Calculated properties

## ErK₃O₇Si₂ (space group P6₃/mcm, no. 193)
r2SCAN shifted to the HSE06 gap results
refractive index extrapolated to infinite wavelength: 1.61
high-frequency relative permittivity: 2.59
real part of the complex refractive index at 589 nm: 1.62
birefringence in the long-wavelength limit: 0.000
birefringence at 589 nm: 0.001
constringence: 63